Relaxed structures from a DFT study of CoCp(CO)2 adsorbed on amorphous Si3N4 with 4.3 NH2 and 4.3 NH per nm²

They can include metastable forms and reference structures, such as a clean host or a free molecule. Learned potentials proposed many of the starting structures, and made any amorphous part.

A slab (C7CoH33N46O2Si31), relaxed in r2SCAN+rVV10 with the first 39 atoms held:
120
Lattice="10.7284 0 0 0.5929 10.8538 0 0 0 30" pbc="T T F"
H 2.188 4.547 5
H 5.754 2.33 5.18
H 10.494 4.261 5.169
H 3.997 7.335 5.398
H 6.981 8.052 5.417
H 3.483 2.948 5.589
H 6.258 10.457 5.727
H 5.228 4.859 5.786
Si 1.007 4.577 5.898
H 1.956 8.568 6.009
H 10.335 1.802 6.179
N 3.734 6.919 6.282
Si 5.192 1.868 6.478
N 3.711 2.662 6.536
N 8.811 6.255 6.483
H 2.967 10.382 6.474
N 5.474 0.144 6.553
H 8.732 0.884 6.606
H 11.187 8.916 6.608
N 0.959 6.191 6.706
Si 7.428 7.49 6.714
N 8.138 0.096 6.828
Si 4.791 5.75 6.882
Si 2.231 7.385 6.867
N 10.335 8.554 7.019
N 1.193 3.546 7.276
Si 10.277 6.88 7.401
N 3.258 10.443 7.433
Si 10.619 2.415 7.501
N 6.178 6.616 7.522
Si 6.697 0.455 7.707
N 6.376 2.136 7.84
Si 2.889 3.427 7.774
Si 9.291 9.658 7.783
Si 8.696 4.95 7.914
N 7.897 8.588 7.904
N 9.094 3.269 7.985
N 3.942 4.813 8.137
N 2.371 7.853 8.543
Si 2.264 0.795 8.616
N 0.542 1.14 8.56
Si 3.484 9.26 8.628
Si 7.496 3.029 8.839
N 9.8 5.962 8.787
N 7.274 4.742 8.893
N 3.078 2.262 8.998
N 4.98 8.624 8.99
Si 6.637 8.921 9.035
Si 6.422 6.2 9.217
N 7.101 10.532 9.343
N 9.644 10.531 9.309
Si 3.917 5.094 9.823
N 3.43 10.559 9.807
Si 10.526 0.271 9.893
Si 1.966 7.069 10.1
N 7.018 7.598 10.11
N 5.01 6.281 10.248
N 2.295 5.346 10.276
Si 10.039 5.743 10.449
N 7.786 2.459 10.459
Si 8.427 10.342 10.504
Si 3.652 2.448 10.624
N 4.633 3.791 10.598
Si 4.712 7.945 10.609
N 0.97 9.681 10.59
N 10.527 4.112 10.826
N 0.384 7.053 10.757
N 3.039 7.997 11.134
N 4.742 1.269 11.242
N 10.48 1.354 11.269
Si 9.434 2.773 11.277
Si 4.38 10.707 11.262
Si 1.462 4.259 11.397
Si 10.642 8.579 11.411
N 8.967 8.864 11.35
Si 6.45 1.774 11.544
H 5.087 4.023 11.475
N 8.728 6.029 11.512
Si 7.926 7.517 11.541
N 2.223 2.695 11.586
N 5.248 9.275 11.598
Si 2.143 9.373 11.827
N 7.381 0.385 11.896
Si 1.266 1.397 12.232
H 8.579 5.33 12.233
N 2.946 10.832 12.316
H 5.877 9.151 12.386
H 7.876 10.675 12.728
N 6.194 2.857 12.842
N 9.004 3.202 12.907
N 0.857 8.826 12.859
N 1.577 4.963 12.969
N 7.066 7.692 13.04
H 1.174 5.883 13.093
H 6.912 3.467 13.199
H 6.344 7.02 13.271
H 8.574 2.444 13.426
H 5.367 2.784 13.411
H 9.839 3.462 13.422
H 3.531 6.811 13.355
H 0.98 8.191 13.637
H 1.301 4.356 13.732
N 0.783 1.818 13.839
H 7.67 7.799 13.846
H 10.731 1.27 14.182
H 4.201 9.249 14.285
C 3.812 7.062 14.368
H 1.536 1.705 14.508
C 4.16 8.336 14.861
H 3.531 5.123 15.435
C 3.803 6.167 15.486
Co 2.455 7.668 15.843
C 1.04 6.71 15.946
O 10.812 6.067 15.985
C 1.615 9.139 16.122
C 4.405 8.221 16.28
O 1.06 10.133 16.296
C 4.213 6.876 16.659
H 4.674 9.034 16.935
H 4.314 6.467 17.651

A slab (C7CoH33N46O2Si31), relaxed in r2SCAN+rVV10 with the first 39 atoms held:
120
Lattice="10.7284 0 0 0.5929 10.8538 0 0 0 30" pbc="T T F"
H 2.188 4.547 5
H 5.754 2.33 5.18
H 10.494 4.261 5.169
H 3.997 7.335 5.398
H 6.981 8.052 5.417
H 3.483 2.948 5.589
H 6.258 10.457 5.727
H 5.228 4.859 5.786
Si 1.007 4.577 5.898
H 1.956 8.568 6.009
H 10.335 1.802 6.179
N 3.734 6.919 6.282
Si 5.192 1.868 6.478
N 3.711 2.662 6.536
N 8.811 6.255 6.483
H 2.967 10.382 6.474
N 5.474 0.144 6.553
H 8.732 0.884 6.606
H 11.187 8.916 6.608
N 0.959 6.191 6.706
Si 7.428 7.49 6.714
N 8.138 0.096 6.828
Si 4.791 5.75 6.882
Si 2.231 7.385 6.867
N 10.335 8.554 7.019
N 1.193 3.546 7.276
Si 10.277 6.88 7.401
N 3.258 10.443 7.433
Si 10.619 2.415 7.501
N 6.178 6.616 7.522
Si 6.697 0.455 7.707
N 6.376 2.136 7.84
Si 2.889 3.427 7.774
Si 9.291 9.658 7.783
Si 8.696 4.95 7.914
N 7.897 8.588 7.904
N 9.094 3.269 7.985
N 3.942 4.813 8.137
N 2.371 7.853 8.543
Si 2.259 0.794 8.618
N 0.536 1.133 8.558
Si 3.487 9.26 8.627
Si 7.497 3.029 8.837
N 9.801 5.964 8.784
N 7.272 4.739 8.886
N 3.066 2.265 9.007
N 4.981 8.626 9.001
Si 6.64 8.916 9.039
Si 6.425 6.197 9.214
N 7.099 10.531 9.345
N 9.64 10.516 9.317
Si 3.918 5.094 9.823
N 3.427 10.556 9.807
Si 10.519 0.268 9.895
Si 1.964 7.062 10.1
N 7.04 7.586 10.093
N 5.014 6.28 10.247
N 2.292 5.34 10.268
Si 10.037 5.739 10.441
N 7.791 2.462 10.456
Si 8.419 10.336 10.514
Si 3.646 2.45 10.635
N 4.626 3.792 10.603
Si 4.709 7.941 10.614
N 0.958 9.677 10.603
N 10.531 4.11 10.806
N 11.11 7.048 10.765
N 3.038 7.985 11.147
N 4.741 1.271 11.246
N 10.481 1.354 11.267
Si 9.437 2.776 11.276
Si 4.383 10.705 11.261
Si 1.448 4.257 11.399
Si 10.632 8.573 11.42
N 8.953 8.859 11.381
Si 6.455 1.778 11.543
H 5.104 4.011 11.473
N 8.714 6.004 11.49
Si 7.92 7.496 11.538
N 2.223 2.702 11.614
N 5.272 9.276 11.584
Si 2.144 9.368 11.819
N 7.385 0.391 11.897
Si 1.262 1.392 12.241
H 8.621 5.33 12.243
N 2.944 10.826 12.308
H 5.705 9.116 12.487
H 7.911 10.704 12.747
N 6.212 2.893 12.817
N 9.037 3.229 12.908
N 0.864 8.811 12.871
N 1.412 4.95 12.982
H 1.396 5.959 13.035
N 7.037 7.574 13.034
H 6.984 3.439 13.171
H 6.585 6.711 13.312
H 9.887 3.545 13.372
H 8.673 2.461 13.462
H 5.45 2.76 13.462
H 0.961 8.122 13.603
H 2.064 4.568 13.651
N 0.74 1.757 13.839
H 7.585 7.923 13.81
H 3.902 7.978 13.821
H 10.698 1.196 14.176
H 1.47 1.79 14.537
C 3.909 8.325 14.844
O 3.903 1.879 14.903
H 2.256 9.811 14.894
C 4.104 0.768 15.145
O 7.801 10.209 15.109
C 6.665 10.12 15.293
C 3.04 9.284 15.418
Co 4.979 9.983 15.54
H 5.668 7.271 15.729
C 4.844 7.958 15.853
C 3.403 9.461 16.803
C 4.508 8.637 17.074
H 2.923 10.136 17.494
H 5.037 8.556 18.01
